Calculated properties

We ran PBEsol on HSE06 geometries on a Zr(In)-V(In) pair in c-indium(III) oxide (charge -1, spin 1/2, on the In site with 6 O at a mean 2.18 Å and the In site with 6 O at a mean 2.19 Å, about C1 symmetry, nucleus: In with 6 O at 2.10 to 2.27 Å, 2.22 Å from the atom with the most spin) (remark: this charge is never the stable one; the isotropic part lacks core polarization) and found that its ¹¹⁵In isotropic hyperfine constant is -88.9 MHz and its ¹¹⁵In anisotropic HF coupling A_aniso (A∥ = A_iso + 2A_aniso) is -2.32 MHz.